Computed values

Compound  Space group  Functional  Remark  Result
La2Hf2O5Se2  I4/mmm  r²SCAN  -  wavenumber ν̃ of the most intense IR line 261 cm⁻¹; highest infrared intensity among the vibrational modes 3547 km/mol; summed IR intensity ΣI_IR 12050 km/mol; wavenumber of the highest-lying longitudinal polar phonon 961 cm⁻¹
ordered ZnGeAs1.5P0.5  C2, no. 5  r2SCAN+SOC  The undoped crystal's own electrons and holes change the coefficient by 10 μV/K or more up to 10¹⁸ per cm³ at 900 K, and the second set's often at heavier doping and lower temperature too. Those values hang on the gap, and on giving electrons and holes the same relaxation time. r2SCAN usually makes a gap too narrow. HSE06 gives these bands a gap of 1.30 eV  Seebeck coefficient α (undoped, direction of maximum σ, T = 600 K) -432 μV/K; Seebeck coefficient α (undoped, direction of maximum σ, T = 900 K) -273 μV/K; 600 K undoped thermopower along the axis of second-highest σ -329 μV/K; 900 K undoped thermopower along the axis of second-highest σ -200 μV/K; intrinsic thermopower along the third most conductive direction at 600 K -412 μV/K; intrinsic thermopower along the third most conductive direction at 900 K -257 μV/K